At the DFT (LDA) level, Nb2Mo8CuPtAl4 in Cm (remark: doubtful: it includes the strain energy of another functional's geometry) shows an energy relative to the composition-weighted average of NbMo4CuAl2 and NbMo4PtAl2 in their Pm forms of -10.37 meV atom⁻¹.